Q: What does r²SCAN give for Mg3Rh4Sn in P4/mmm?
A: The DOS at the Fermi level is 0.33 per eV per atom.